AM05 gives B1 In4 Sb5 (space group R3m) a near-Fermi-level density of states (DOS, window half-width ≈ 0.2 eV) of 0.089 states/eV per atom.
HSE predicts that Mo4 Nb1 Ta1 (space group Cmmm) (+4.5% shear strain between [100] and [001]) has a min. optical phonon freq. at Γ (imag. as negative) of 160.0 cm-1.
rVV10 gives Bi2 S2 Te1 (space group C2/m) (+1.5% uniaxial strain along [100]) (remark: doubtful: it relaxed to a cell whose proportions differ from the given one's by over 8%; without LO-TO splitting) an ω_max(Γ) of 223 cm-1.
r²SCAN+SOC gives Cu1 La1 P1 (space group I41md) a near-Fermi-level density of states (DOS, window half-width ≈ 0.2 eV) of 0.628 states/eV per atom.